First-principles data

We ran rev-vdW-DF2//r²SCAN+rVV10 on the reaction B2H6(g) → BH3* + BH3(g) (dissociative adsorption) at two bonded surface atoms (bare Si and bare Si) on hydrogen-passivated silicon (110) surface outside the reaction site (1.25 nm² cell) (remark: not checked against measurements) and found that its adsorption energy before reaction (negative if bound) is -0.33 eV and its reaction energy (from the separated reactants to the separated products) is 0.33 eV.

When the reaction MoO2Cl2 → MoO2Cl* + Cl* (dissociative adsorption) on bare MgO(100) (1.41 nm² cell) is calculated with HSE06-D3(BJ)//r²SCAN+rVV10 (remark: not checked against measurements), the adsorption energy before reaction (negative if bound) is -2.01 eV.

When the etch step H(g) → H (on its neighbour Ge), with the surface's Ge-Ge parted (the first reaction of H• near the Ge-Ge back bond of (*Ge)2(*GeCl)GeCl) on dimer-reconstructed Ge(100)-(2×1) surface with each dimer atom capped by one Cl (1.28 nm² cell) is calculated with rev-vdW-DF2//r²SCAN+rVV10 (remark: not checked against measurements), the adsorption energy before reaction (negative if bound) is -0.07 eV and the reaction energy (from the separated reactants to the product) is -1.22 eV.

We ran RPBE//r²SCAN+rVV10 on the reaction O-Hf(NEtMe)3* + tBuOH → O-Hf(NEtMe)2(OtBu)* + HNEtMe (co-reactant's ligand exchange; following O-H* + Hf(NEtMe)4 → O-Hf(NEtMe)3* + HNEtMe; the grafted Hf is bonded to one O and one OH of the surface) on hydroxylated α-cristobalite SiO2(101) with 4.9 single silanols per nm² (1.63 nm² cell) (remark: not checked against measurements) and found that its adsorption energy before reaction (negative if bound) is -0.06 eV, its reaction energy (from the separated reactants to the separated products) is -0.67 eV, its reaction energy (from the separated reactants to the separated products, at the best site found) is -0.82 eV, its reaction energy (from the separated reactants to the adsorbed products, before desorption) is -0.26 eV and its desorption energy of the gaseous product is -0.41 eV.

We ran HSE06-D3(BJ)//r²SCAN+rVV10 on the reaction O-AlMe2* + H2O → O-AlMe(OH)* + CH4 (co-reactant's ligand exchange; following O-H* + AlMe3 → O-AlMe2* + CH4; the grafted Al is bonded to one O and one OH of the surface) on amorphous InGaZnO4 with 6.9 OH per nm² (1.16 nm² cell) (remark: not checked against measurements; one patch of a glass that a learned potential made) and found that its adsorption energy before reaction (negative if bound) is -0.77 eV and its reaction energy (from the separated reactants to the separated products, at the best site found) is -1.64 eV.

When the reaction SiH2Cl2(g) → SiH2Cl* + Cl* (dissociative adsorption) at the two atoms of one dimer (bare Si and bare Si) on H-covered silicon (001) surface with 2×1 periodicity, apart from the reaction site, containing one subsurface C atom just under the reaction site (2.36 nm² cell) is calculated with HSE06-D3(BJ)//r²SCAN+rVV10 (remark: not checked against measurements), the adsorption energy before reaction (negative if bound) is -0.63 eV and the reaction energy (from the separated reactants to the product) is -2.71 eV.

When the reaction SiH2Cl2(g) → SiHCl2* + H* (dissociative adsorption) at the two atoms of one dimer (bare Si and bare Si) on clean Si(001)-2×1, with one Ge atom just under the site (2.36 nm² cell) is calculated with rev-vdW-DF2//r²SCAN+rVV10 (remark: not checked against measurements), the adsorption energy before reaction (negative if bound) is -0.46 eV and the reaction energy (from the separated reactants to the product) is -2.18 eV.

We ran r²SCAN+rVV10 on the ligand transfer F* + CCl4 → Cl* + CFCl3, which hands Cl to a top Al atom (originally bonded to 3 O and 3 F) on fluorinated α-Al2O3(0001) with 15.3 F/nm² (1.37 nm² cell) (remark: not checked against measurements) and found that its adsorption energy before reaction (negative if bound) is -0.30 eV and its reaction energy (from the separated reactants to the separated products, in the surface's lowest form found) is 0.89 eV.

We ran r²SCAN+rVV10 on the etch step (*N)2(*NH)Si(NH2) + H2O(g) → (*N)2Si(NH2)(OH)···*NH2 (H2O adding across the Si-N back bond (to *NH)) on β-Si3N4(0001) with 6.0 NH2 and 6.0 NH per nm² (1.50 nm² cell) (remark: not checked against measurements) and found that its adsorption energy before reaction (negative if bound) is -0.45 eV and its reaction energy (from the separated reactants to the product) is 0.90 eV.

We ran HSE06-D3(BJ)//r²SCAN+rVV10 on the reaction O-H* + Sn(tBu)(NMe2)3 → O-Sn(tBu)(NMe2)2* + HNMe2 (first ligand exchange) on hydroxylated wurtzite ZnO(0001) with 5.6 bridging OH/nm² (1.08 nm² cell) (remark: not checked against measurements; the polar slab has an unscreened field) and found that its adsorption energy before reaction (negative if bound) is -1.92 eV, its reaction energy (from the separated reactants to the separated products) is -2.00 eV, its reaction energy (from the separated reactants to the separated products, at the best site found) is -2.12 eV, its reaction energy (from the separated reactants to the adsorbed products, before desorption) is -2.44 eV and its desorption energy of the gaseous product is 0.44 eV.

We ran HSE06-D3(BJ)//r²SCAN+rVV10 on the etch step *HfF + HF(g) → *HfF-F + H (on 1 O) (HF splitting its H-F bond; once the site has reacted with 1 HF) on bare monoclinic HfO2(001) (1.06 nm² cell) (remark: not checked against measurements; the surface is metastable, as it has a lower form) and found that its adsorption energy before reaction (negative if bound) is -0.37 eV and its reaction energy (from the separated reactants to the product) is -2.50 eV.

When the reaction PH3(g) → PH2* + H* (dissociative adsorption; PH2 goes to the Ga atom and H to the As atom) at two top atoms that surface each other across a trough (bare Ga and bare As) on clean GaAs(110) surface (1.35 nm² cell) is calculated with r²SCAN+rVV10 (remark: not checked against measurements), the adsorption energy before reaction (negative if bound) is -0.82 eV and the reaction energy (from the separated reactants to the product) is -0.28 eV.